ωB97M-V/SMD//B3LYP-D4 with no outer waters predicts that the aqueous [ZrCl(OH)$_{4}$(H$_{2}$O)]⁻ ion (distorted octahedral coordination, spin singlet) has a Wiberg index W_Zr–Cl of 0.47, a lowest Zr–OH WBI of 0.73, a max. WBI(Zr–OH) of 0.83 and a Wiberg bond index between zirconium and the aqua ligand of 0.24.